Calculated properties

## tetragonal Sr5Ga2Bi (space group I4/mcm)
r2SCAN meta-GGA results
electrons per atom (filled shells, Ga 4s): 1.5
band centre from the Fermi level (filled shells, Ga 4s): -5.71 eV
electrons per atom (filled shells, Ga 4p): 3.2
band centre from the Fermi level (filled shells, Ga 4p): -1.09 eV
electrons per atom (filled shells, Bi 6s): 1.9
band centre from the Fermi level (filled shells, Bi 6s): -10.69 eV

## tetragonal SrMgAuSn2 (space group I-4m2)
r2SCAN meta-GGA results
mean interband ε2 from 800 to 2500 nm: 15

## Fe7Ni3 (space group C2/m)
r2SCAN meta-GGA results
net magnetic moment: 2.21 μB/atom
experiment: Fe0.7Ni0.3 (alloy, fcc, Fm-3m): saturation moment per atom 1.16 μB (powder, 5 K, 5 μm single-crystal particles, magnetization curve extrapolation)

## Mn3Fe4V6O24 (space group P-1)
r²SCAN+U results
elastic constant (C11): 212 GPa
elastic constant (C12): 71.8 GPa
elastic constant (C13): 71.2 GPa
elastic constant (C22): 155 GPa
elastic constant (C23): 67.4 GPa
elastic constant (C33): 136 GPa

## tetragonal SrCuTe2Se4 (space group I-42m)
r²SCAN+rVV10 results
electrons per atom (filled shells, Cu 3d): 9.7
band centre from the Fermi level (filled shells, Cu 3d): -2.08 eV
electrons per atom (filled shells, Te 5s): 1.9
band centre from the Fermi level (filled shells, Te 5s): -11.37 eV
electrons per atom (filled shells, Te 5p): 3.7
band centre from the Fermi level (filled shells, Te 5p): -3.49 eV

## hexagonal RbKNaBi (space group P6_3mc)
r²SCAN+rVV10 results
energy above hull: 6 meV/atom
cohesive energy: 1.87 eV/atom
density: 3.64 g/cm³
formation energy with spin-orbit coupling: -0.504 eV/atom

## tetragonal RaMnSbF (space group P4/nmm)
r²SCAN+rVV10 results
mean Bader charge (Ra): 1.58 e
mean Bader charge (Mn): 0.68 e
mean Bader charge (Sb): -1.37 e
mean Bader charge (F): -0.88 e

## monoclinic RbFePaO5 (space group C2/c)
r²SCAN+U results
mean electron effective mass: 1.00 m_e